Computed values

Q: What does HISS give for interstitial C near the interface of amorphous HfO2 on amorphous InGaZn4O7 (0.4 Å into the amorphous HfO2 from interface 2, bonded to 3 O at charge +4, bonded to 2 O + 1 Zn at charge +2) (remark: one site in one model; a metastable level in HSE06; not converged with the cell's size; the same calculation in HSE06 missed its lab check)?
A: The transition level above valence band of amorphous InGaZn4O7 (+3/+2) is 2.63 eV.

Task: estimate the DFT-HSE06 result for O-deficient site (V_O) with added N close to the a-Al2O3/a-InGaZn4O7 interface (0.2 angstroms inside the InGaZn4O7 (amorphous) from interface 2) (remark: one site in one model; a metastable level; the glass itself may hold the carrier; includes a wider rearrangement of the stack; this method missed its lab check).
Answer: transition level above valence band of amorphous InGaZn4O7 (+3/+2) 1.92 eV